According to DFT (r2SCAN), tetragonal Ni12ZnSn3 (space group P4/mmm, No. 123) has a total spin magnetic moment with spin-orbit coupling of 2.09 μB per formula unit.
At the r2SCAN shifted to the HSE06 gap level, hexagonal Sc(BF4)3 (space group P6_3/m, No. 176) shows a direct absorption edge (α = 1 μm⁻¹) of 7.90 eV, a theoretical onset energy in excess of the band gap Eg of 0.04 eV, a direct absorption edge (α = 10 μm⁻¹) of 7.97 eV, an absorption coefficient at 589 nm from direct transitions of 0.00 per μm and an ideal solar conversion efficiency of a 0.5 micron thick PV cell without phonon-assisted absorption of 0.0 %.
At the DFT (r2SCAN) level, La4NSeS2 (space group P2/m) shows an ε1 at 633 nm of -1.0 and an ε2 at 633 nm of 2.0.
According to DFT (r2SCAN), tetragonal YScNi2B2C2 (space group P4mm, No. 99) has a D(EF) of 0.17 per eV per atom.